First-principles data

triclinic SrMn<sub>3</sub>InAl<sub>7</sub>Te<sub>16</sub> [P1, No. 1] by harmonic phonons (r²SCAN, with PBEsol+U's Born charges) -> min. optical phonon freq. at Γ (DFT-r2SCAN, neg. if imag.) 31 cm⁻¹, r2SCAN maximum zone-center phonon frequency without the nonanalytic correction 349 cm⁻¹, softest cell-doubling zone-boundary phonon in r2SCAN (imaginary frequencies given as negative) 12 cm⁻¹, phonon ω<sub>min</sub> (r2SCAN, negative if imaginary, else 0) 0 cm⁻¹, maximum phonon wavenumber at the r2SCAN level 363 cm⁻¹, first moment of the normalized r2SCAN phonon density of states 147 cm⁻¹